DFT results

When polar orthorhombic Hf0.25Zr0.75O2 (space group 29) with cation-site Sc at 12.5% and compensating O vacancies on 3.12% of the O sublattice (stress-free, one quasi-random Zr21Hf7Sc4O62 cell) is calculated with r2SCAN+rVV10 (remark: not checked against measurements), the Hill average of the bulk modulus, KH is 202 GPa and the isotropic aggregate shear modulus, (GV + GR)/2 is 84 GPa.

We ran DFT-r2SCAN on a Ti atom (bonded to 5 N at 2.02 to 2.21 Å and 1 H at 2.10 Å; bonded to the added H; in the electrode's outer plane) at H on O's site (2.0 Å into the monoclinic HfO2(010) from the electrode's outer plane) in a stack of monoclinic HfO2(010) between TiN(001) electrodes with 3.7 more O per nm² (remark: one small model of the interface) and found that its ground-state Bader charge of Ti is 1.88 e.

We ran PBEsol on HSE06 geometries on a complex of a Mg substitutional on Al and a Ca substitutional on Al (Mg_Al–Ca_Al) in alpha-alumina (space group R-3c, #167) (charge -1, spin 1/2, about C1 symmetry, nucleus: Al with 6 O at 1.85 to 1.98 Å, 2.8 Å from the atom with the most spin) (remark: the isotropic part lacks core polarization) and found that its ²⁷Al Fermi contact coupling A_iso is -10.4 MHz and its b(²⁷Al) = (A∥ − A_iso)/2 is 0.64 MHz.

When the reaction 1/4 [CuCl]4(g) + 1/4 B2H6(g) → Cu(s) + 1/2 BHCl2(g) + 1/2 H2(g) is calculated with ωB97M(2) with measured sublimation enthalpies (remark: the same calculation in ωB97M-V missed its lab check), the reaction enthalpy ΔH at T = 298 K is -0.18 eV.

We ran rev-vdW-DF2 on the band of the Hf-N stretch of N bonded to two C and Hf (mixed with the rock of CH3 bonded to N; symmetric N-C stretch of CH3 bonded to N; the higher in wavenumber of 2 such; one mode per cell) at the reacting site after the step O-H* + HfCp(NMe2)3 → O-Hf(C5H5)(NMe2)2* + HNMe2 on SiO2(101) (α-cristobalite, 4.9 single silanols/nm²) (1.6 nm² cell) (remark: not checked against measurements; the product may have lower forms) and found that its out-of-plane IR intensity per cell is 0.2 km/mol.

When substitutional Mg on the Cu sublattice at the (211) twin boundary of θ-CuAl2 (2.71 solute atoms per nm²) is calculated with r2SCAN + Landauer transport (remark: this method missed its lab check on pure metals' clean boundaries; may include another fault beside the boundary; a lower, rearranged form isn't counted; may not be converged), the additional specific resistance due to the solute is 0.066 fΩ m², the resistance-area product is 0.980 fΩ m², the electron reflection coefficient R (mean) is 48.2 % and the area-normalized Landauer conductance is 0.4921 ×10¹⁵ S/m².

We ran DFT-PBEsol on ZrAl3 (space group I4/mmm) (D023 structure, in shear on (001) along [110], other stresses relaxed) (remark: the same calculation in r2SCAN missed its lab check) and found that its theoretical strength in shear τth (first local maximum of the Cauchy stress) is 12.7 GPa.

When a Zn atom (bonded to 4 O; to 5 O without the defect; 3.77 Å from the defect) at interstitial H (charge -1; as a hydroxyl; nearest metals Zn at 2.2 Å, Zn at 2.3 Å, Zn at 2.4 Å, Zn at 2.4 Å and Zn at 2.5 Å) in amorphous In-Zn oxide (In:Zn = 1:5) is calculated with HSE06 on r2SCAN geometries (remark: such values missed their lab check; a learned potential made the glass; metals trap two of the electrons, and in HSE06 such forms are almost never as stable as charge +1; includes a lasting rearrangement of the glass), the QCC C_Q for Zn-67 is -13.8 MHz.

We ran DFT-r2SCAN on an In atom (bonded to 5 O at 2.06 to 2.24 Å) in non-crystalline In-Ga oxide of metal composition In:Ga = 2:1 (defect-free, quenched sample 7) (remark: such values missed their lab check, which had only other elements; a learned potential made the glass) and found that its indium-115 quadrupolar coupling C_Q is 228 MHz and its asymmetry parameter of the nuclear quadrupole interaction is 0.82.

When an F atom (in F2HOTi; bonded to Ti; accepting an H bond from O; one of 2 alike) of the adsorbed product of the step O-TiF3* + H2O → O-TiF2(OH)* + HF (earlier: TiF4 binds at O-H and loses F as HF) on hydroxylated anatase TiO2(001), with 4.7 terminal OH per nm² (coverage 0.78 per nm²) is calculated with HSE06 ΔSCF on r2SCAN+rVV10 geometries (remark: its lab check passed, but had no case like this; the real surface's full reconstruction is left out; the product may have lower forms), the BE(F 1s) relative to E_vac of the surface prior to adsorption (single-line experimental calibration) is 690.02 eV.

We ran HSE06 on r2SCAN geometries on an O atom (neighbours Zn at 1.95 Å (which has 4 O), Zn at 1.99 Å (5 O), Zn at 2.13 Å (4 O), In at 2.14 Å (3 O); 3.32 Å from the defect) at an O vacancy with one H 4.2 Å away (charge 0; as H on metal; the missing O was bonded to 1 In and 2 Ga; the metals nearest to the vacant site are In at 1.9 Å, Zn at 2.0 Å, In at 2.4 Å, In at 2.5 Å and Ga at 3.4 Å) in amorphous In-Ga-Zn oxide (In:Ga:Zn = 4:1:1) (remark: not checked against measurements; a learned potential made the glass; the structure isn't a minimum in HSE06; this form is never the stable one in HSE06) and found that its ¹⁷O isotropic hyperfine coupling constant is -31.9 MHz, its ¹⁷O HFC tensor principal value of least magnitude is -20.6 MHz, its ¹⁷O HFC tensor principal value of intermediate magnitude is -20.9 MHz and its ¹⁷O hyperfine principal value (largest in magnitude) is -54.2 MHz.

We ran r2SCAN+rVV10 on rescaled r2SCAN geometries on B at an interstitial site (B_i) in Nb4N3 (space group I4/mmm, #139) (most stable site, B next to 6 Nb, B taken from B2H6 with release of H2) (remark: not checked against measurements) and found that its solution energy without ZPE correction is -0.71 eV and its ZPE-corrected solution energy (ZPE from r2SCAN) is -1.03 eV.

When a complex of a Mg substitutional on Ga and a Mg substitutional on Ga (Mg_Ga–Mg_Ga) in beta-gallium oxide (charge +1, spin 3/2, on the Ga site with 6 O at a mean 2.00 Å and the Ga site with 6 O at a mean 2.00 Å, about C1 symmetry, nucleus: O with 2 Ga at 1.91 to 2.10 Å and 1 Mg at 2.14 Å, 3.15 Å from the atom with the most spin) is calculated with DD-PBE0 on HSE06 geometries, the a_iso(¹⁷O) is -18.0 MHz, the anisotropic part b of the ¹⁷O hyperfine interaction (A∥ = a_iso + 2b) is -43.7 MHz, the ¹⁷O nuclear quadrupole coupling e²Qq/h is -14.3 MHz and the spin-up minus spin-down electron count in the atom's Voronoi cell is 0.887 electrons.

We ran DFT-HSE06 on a complex of H at an interstitial site and Pt on a lattice site (H_i–Pt_Si) in diamond cubic silicon (in its lowest form at each charge) and found that its lowest diagonal component of the elastic dipole tensor in its principal axes, for charge state +1 and a Fermi level at the valence band edge (positive if it swells the crystal) is -4.1 eV, its middle eigenvalue of the elastic dipole tensor, charge state +1, EF at the valence band maximum (positive for lattice expansion) is -4.0 eV and its P1 in the +1 charge state for EF = Ev (elastic dipole principal values ordered P1 ≥ P2 ≥ P3, positive for dilatation of the crystal) is 9.8 eV.

When an O atom (bonded to 4 Zn; 3.72 Å from the defect) at interstitial H (charge -1; as a hydroxyl; nearest metals Zn at 2.4 Å, Zn at 2.4 Å, Ga at 2.5 Å, Zn at 2.9 Å and Zn at 3.1 Å) in non-crystalline Ga-Zn oxide of metal composition Ga:Zn = 1:2 is calculated with DFT-r2SCAN (remark: such values missed their lab check; a learned potential made the glass; metals trap two of the electrons, and in HSE06 such forms are almost never as stable as charge +1; includes a lasting rearrangement of the glass; the sign means little, as η is near 1), the oxygen-17 quadrupolar coupling C_Q is -1.19 MHz and the asymmetry parameter of the nuclear quadrupole interaction is 0.93.

We ran HSE06 at r2SCAN's lattice on Al on Y's site next to Hf on Y's site in cubic Y2O3 (space group Ia-3) (charge -1, C1 symmetry, local vibrational mode: the 2nd highest of 2 found about its light atoms, mainly a stretch of O-Al) (remark: its lab check passed, but had no case like this) and found that its harmonic wavenumber is 682 1/cm.

We ran r2SCAN with half a core hole on the O atom (of those within 4 Å) whose 1s level changes most at an O vacancy (charge +2) in amorphous In-Zn oxide (In:Zn = 1:2) (remark: such values missed their lab check; a learned potential made the glass; some sites aren't minima in HSE06; some sites include a lasting rearrangement of the glass) and found that its ⟨E_onset⟩ of the O K edge (mean of 31 sites, σ_abs = 0.25 Mb, broadening 1 eV, aligned to exp. ZnO peak) is 531.25 eV, its O K-edge XANES onset energy (minimum across 31 sites, 0.25 Mb cross-section criterion, 1 eV broadening, energy scale aligned with the measured ZnO peak) is 530.29 eV, its maximum O K-edge absorption onset over 31 sites (cross-section threshold 0.25 Mb, 1 eV broadening, calibrated to the measured ZnO peak) is 532.07 eV, its 1σ scatter of the O K-edge XAS onset over 31 sites is 0.38 eV, its onset energy of oxygen K-shell absorption (0.25 Mb crossing, 1 eV spectral broadening, calibrated with the measured ZnO peak, average of the 3 atoms with bonds to 2 In and 1 Zn) is 531.02 eV and its onset energy of oxygen K-shell absorption (0.25 Mb crossing, 1 eV spectral broadening, calibrated with the measured ZnO peak, average of the 8 atoms with bonds to 2 In and 2 Zn) is 531.33 eV.

When CHOH adsorbed on the Mo(321) surface with 1.8 preadsorbed acetylacetonate ligands per nm² (1.67 nm² cell, acac: acetylacetonate) is calculated with RPBE//rev-vdW-DF2 (remark: the same calculation in rev-vdW-DF2 missed its lab check on clean surfaces; the layer has a lower arrangement that the search missed; the clean surface's cell may differ in width), the change in adsorption energy relative to the clean surface (positive = weaker binding) is 0.05 eV.

When a free-standing 0.43 nm thick (111) film of RuAl (space group Pm-3m) (5 atomic layers, both faces Al-terminated, 300 K, current along [1-21]) is calculated with PBEsol + non-self-consistent spin-orbit coupling on rescaled r2SCAN geometries (remark: not checked against measurements; functionals differ widely on its moments), the σ/σ_bulk (same constant τ) is 0.295.

When H2O2-mediated Zr–O bond scission in the ZrO2 model cluster Zr(OH)3-OZr(OH)3 in water without cleavage of the etchant's O–O bond (3 further explicit waters, etchant at 1 mol/L, an alternative to the lowest path found, a path on which the metal first binds the new group) is calculated with r2SCAN-D4/SMD//B3LYP-D4 (remark: this method missed its lab check; the metal has fewer neighbors than in many solids, so may react far more easily than its film; the metal may hold too few waters; ωB97M-V's barriers on metals are below measured ones; forms with a further bridge, which can be much lower, were left out), the Gibbs free energy barrier at 25 °C (largest rise from the reactants or any preceding minimum) is 51.9 kJ mol⁻¹.

When benzotriazole adsorbed on bare monoclinic HfO2(-111) (coverage 0.76 per nm², intact) is calculated with r2SCAN+rVV10 (remark: at best metastable, as a reacted form is lower in r2SCAN+rVV10), the distortion energy of the surface on adsorption is 0.51 eV, the distortion energy of the adsorbate, E_dist,ads is 0.09 eV, the ΔE_int of the deformed adsorbate and slab is -2.42 eV and the nonlocal correlation contribution to the adsorption energy (dispersion) is -0.55 eV.

We ran rev-vdW-DF2 on O adatom on the Ir(111) surface with an initial CN areal density of 6.8 nm⁻² (1.03 nm² cell) (remark: this method missed its lab check on clean surfaces; the layer rearranges into a higher form than its reference, and a lower one may exist; the search may have missed a lower arrangement of the layer) and found that its energy of formation from H2O(g) and H2(g) is 1.14 eV and its change in adsorption energy relative to the clean surface (positive = weaker binding) is 0.70 eV.

When the reaction Ni(CO)4 → Ni(CO)3* + CO* (dissociative adsorption) on Ta(110) clean surface (1.23 nm² cell) is calculated with r2SCAN+rVV10, the ΔE_ZPE of the intrinsic activation barrier (adsorbed state → TS) is 0.00 eV, the zero-point energy correction to the transition-state energy relative to the separated reactants is -0.06 eV, the change in the pre-reaction adsorption energy on including ZPE is -0.07 eV and the ZPE correction to the reaction energy, separated reactants → product is -0.06 eV.

We ran DFT-r2SCAN on a self-supporting film (orientation (100), thickness 1.91 nm) of osmium monosilicide (space group Pm-3m, #221) (13 atomic layers, both faces Si-terminated, 300 K, current along [011]) (remark: not checked against measurements; magnetic here, unlike the bulk, perhaps spuriously; functionals differ widely on its moments; another spin state competes) and found that its ballistic conductance per width G/W at -0.2 eV relative to the Fermi level is 13.7 G₀/nm, its ballistic conductance per width G/W at -0.1 eV relative to the Fermi level is 14.2 G₀/nm, its ballistic conductance per width G/W at +0.1 eV relative to the Fermi level is 11.1 G₀/nm and its ballistic conductance per width G/W at +0.2 eV relative to the Fermi level is 9.64 G₀/nm.

When a complex of a Li substitutional on Al and a Hf substitutional on Al (Li_Al–Hf_Al) in wurtzite aluminum nitride (space group P63mc, #186) (charge +1, spin 1, about Cs symmetry) is calculated with DD-PBE0 on HSE06 geometries, the total spin population on the Al atoms is 0.01 electrons, the total spin population on the Hf atoms is 0.00 electrons, the total spin population on the Li atoms is 0.09 electrons and the total spin population on the N atoms is 1.90 electrons.

When a complex of a Si vacancy defect and a Mg substitutional on Si (Vac_Si–Mg_Si) in 4H-silicon carbide (on the quasi-cubic site of Si and the quasi-cubic site of Si, net spin 0 μB at charge 0 and 1 μB at charge -1, in a metastable form at charge 0) is calculated with DD-r2SCAN + one-dimensional multiphonon theory with HSE06 coupling (remark: the same atoms are lower as another defect; may be a broken-symmetry spin state; from an extrapolated curve; near or past the s-wave limit, so it only shows fast capture; depends on where the coupling is taken; such values missed their lab check badly, and real capture can be far faster), the direct multiphonon-emission cross section for valence-band hole capture at 300 K, q = -1 is 3.4e-14 cm².

When interstitial H near the interface of amorphous HfO2 on monolayer WS2 (5.6 Å into the amorphous HfO2 from interface 2, bonded to 1 O at charge +1, bonded to 3 Hf at charge -1) is calculated with HSE06+D3(BJ) (remark: one site in one model; the H stays a proton, with its electrons on the stack's own atoms; this method missed its lab check), the isotropic HFCC (177Hf) of the atom with the largest spin population, charge state 0 is 55.5 MHz.

We ran r2SCAN+rVV10 on rescaled rev-vdW-DF2 geometries on atomic nitrogen occupying a subsurface interstice of silicon/titanium-terminated TiSi(210) (axes b < c < a, the most weakly bound atom of an adsorbed layer of 5.1 N atoms/nm² (5 per cell), with the others left on the surface, most stable site 2.15 to 4.3 Å deep) (remark: the same calculation in rev-vdW-DF2 missed its lab check on pure metals) and found that its energy referenced to nitrogen adsorbed on the surface is 1.05 eV.

When a complex of a Mg substitutional on Si and a Ge substitutional on Si (Mg_Si–Ge_Si) in beta-silicon nitride (charge -1, spin 1/2, about Cs symmetry, nucleus: Si with 4 N at 1.65 to 1.77 Å, 3.48 Å from the atom with the most spin, mean of 2 alike) is calculated with PBEsol on HSE06 geometries, the spin-up minus spin-down electron count in the atom's Voronoi cell is 0.002 electrons.

We ran LAK on r2SCAN geometries on cubic ZnS (F-43m) with Al on 1.56% of the Zn sites (4.0×10²⁰ cm⁻³) (periodic array of neutral dopants, at the undoped r2SCAN lattice, no spin-orbit coupling) (remark: not checked against measurements) and found that its EF − EC is 0.673 eV.

We ran DFT-HSE06 on a complex of F at an interstitial site and a Zr substitutional on In (F_i–Zr_In) in c-indium oxide (charge +1, spin 1/2, on the In site with 6 O at a mean 2.19 Å, about C1 symmetry, nucleus: O with 2 In at 2.13 to 2.33 Å, 1 Zr at 2.14 Å and 1 F at 2.23 Å, with the most spin) (remark: a lower, rearranged state exists) and found that its a_iso(¹⁷O) is -52.8 MHz, its anisotropic part b of the ¹⁷O hyperfine interaction (A∥ = a_iso + 2b) is -127 MHz, its ¹⁷O nuclear quadrupole coupling e²Qq/h is -12.9 MHz, its nuclear quadrupole coupling asymmetry η is 0.14, its spin-up minus spin-down electron count in the atom's Voronoi cell is 0.836 electrons and its integrated s spin density inside the atomic PAW sphere is 0.013 electrons.

When wurtzite GaN with Ca on 8.33% of the cation sites and Si on 8.33% of the cation sites ((0001) film at -2% biaxial strain, one quasi-random Ga40Ca4Si4N48 cell, lowest unconstrained path found for polarization reversal in 48 formula units) is calculated with DFT (LDA) (remark: not checked against measurements), the transition-state energy for polarization switching, relative to the initial polar state is 107.9 meV per formula unit.